DFT results

Ga$_2$O$_3$ in the amorphous phase, Ga atom (bonded to 4 O; 3.68 Å from the defect) at an O vacancy holding two H (charge 0; as two H on metals; the missing O was bonded to 3 Ga; nearest metals Ga at 1.7 Å, Ga at 2.1 Å, Ga at 2.9 Å, Ga at 3.2 Å and Ga at 3.5 Å)
functional: r2SCAN meta-GGA
remark: not checked against measurements; a learned potential made the glass; with the core hole its sign may differ
initial-state Ga 1s core-level binding energy shift relative to the Ga average in the defect-free film: 0.30 eV
initial-state Ga 1s core-level shift (CLS) from the same atom's binding energy in the pristine structure: 0.16 eV

amorphous gallium zinc oxide with an atomic Ga:Zn ratio of 1:1, Ga atom (bonded to 5 O; to 4 O without the defect; 2.64 Å from the defect) at interstitial H (charge -1; as a hydroxyl; nearest metals Zn at 2.5 Å, Ga at 2.6 Å, Ga at 2.6 Å, Zn at 2.7 Å and Zn at 2.9 Å)
functional: r2SCAN meta-GGA
remark: not checked against measurements; a learned potential made the glass; metals trap two of the electrons; without the cell's charged background, about 0.2 eV higher per unit of positive charge; with the core hole its sign may differ
initial-state Ga 1s core-level binding energy shift relative to the Ga average in the defect-free film: 0.09 eV
initial-state Ga 1s core-level shift (CLS) from the same atom's binding energy in the pristine structure: -0.30 eV

amorphous gallium zinc oxide with an atomic Ga:Zn ratio of 2:1, Ga atom (bonded to 4 O; 2.30 Å from the defect) at interstitial H (charge +1; as a hydroxyl; nearest metals Ga at 2.3 Å, Ga at 2.6 Å, Ga at 2.7 Å, Ga at 3.1 Å and Ga at 3.3 Å)
functional: r2SCAN meta-GGA
remark: not checked against measurements; a learned potential made the glass; includes a lasting rearrangement of the glass; without the cell's charged background, about 0.2 eV higher per unit of positive charge; with the core hole its sign may differ
initial-state Ga 1s core-level binding energy shift relative to the Ga average in the defect-free film: 0.47 eV
initial-state Ga 1s core-level shift (CLS) from the same atom's binding energy in the pristine structure: 0.34 eV